When H2HgSiO4 [Pmc21] is calculated with r²SCAN, the energy of formation is -1.42 eV/atom.
We ran r²SCAN on K8SeS3 [Pm-3m] (remark: doubtful: it includes the strain energy of another functional's geometry) and found that its energy of formation is -1.28 eV/atom.